scalar-relativistic MP2 predicts that a neutral Si atom interacting with a neutral Zr atom in vacuum (state: lowest found, energy reference: free atoms) (remark: not checked against measurements) has an interaction energy (0.6 Å apart) of 621.7 eV, an interaction energy (0.7 Å apart) of 380.1 eV, an interaction energy (0.8 Å apart) of 248.6 eV, an interaction energy (0.9 Å apart) of 166.7 eV, an interaction energy (1 Å apart) of 109.7 eV and an interaction energy (1.1 Å apart) of 71.11 eV.
r2SCAN on r2SCAN+rVV10 geometries gives a Zr atom (in C9H24N3Zr; bonded to 3 N, and to 3 O of the surface) of reacted Zr(NEtMe)4 (split into C9H24N3Zr (on O and Si) and C3H8N (on Si)) on dried amorphous SiO₂ surface with strained, exposed Si and a free OH density of 1.4 nm⁻² (adsorption density 0.69 nm⁻²) (remark: one small patch, and a learned potential made the glass; the surface is metastable, as it has a lower form; other products may be lower) a Bader charge of Zr (ground state) of 2.47 e, a Bader charge of Zr (with the core hole, counting its charge) of 2.41 e and an adsorbate's gain of Bader electrons with the core hole (which overstates the charge transfer) of 0.31.
a collision-limit estimate on ωB97M(2)//PBE0-D3(BJ) predicts that the gas-phase reaction SnH3(OMe) → SnH3 + OMe (remark: not checked against measurements) has a log10 of an upper bound on the high-pressure rate constant in s⁻¹ (200 °C) of -18.0, a log10 of an upper bound on the high-pressure rate constant in s⁻¹ (300 °C) of -11.8 and a log10 of an upper bound on the high-pressure rate constant in s⁻¹ (400 °C) of -7.4.
r2SCAN+rVV10//rev-vdW-DF2 predicts that SiF/Mo₅Si₃(110) adlayer system with Si termination (simulation cell of 1.01 nm² in the surface plane) (remark: not checked against measurements; at best metastable in rev-vdW-DF2) has a mean formation energy per adsorbate (10.9 per nm², against HF(g), SiH4(g) and H2(g)) of -1.35 eV and a mean formation energy per adsorbate (12.9 per nm², against HF(g), SiH4(g) and H2(g)) of -1.16 eV.